First-principles data

The reaction WF6 → WF5* + F* (dissociative adsorption) on pristine GaN(10-10) surface (lateral cell area of 0.99 nm²) was studied in RPBE//r2SCAN+rVV10 (remark: not checked against measurements), where its adsorption energy of the reactant before it reacts (negative values mean binding) equals -0.74 eV and its product energy referenced to the separated reactants equals -0.93 eV.
Within HSE06-D3(BJ)//r2SCAN+rVV10, the reaction O-H* + LaCp3 → O-La(C5H5)2* + CpH (first ligand exchange) on hydroxylated hexagonal La2O3(0001), with 10.0 OH per nm² (1.20 nm² cell) (remark: not checked against measurements) is found to have an adsorption energy of the reactant before it reacts (negative values mean binding) of -2.40 eV, an overall reaction energy, from separated reactants to separated products of -1.18 eV, an E<sub>rxn</sub> at the most stable site found (separated products vs. separated reactants) of -1.44 eV, a reaction energy from separated reactants to adsorbed products, before desorption of -1.92 eV and an E<sub>des</sub> of the gaseous product of 0.74 eV.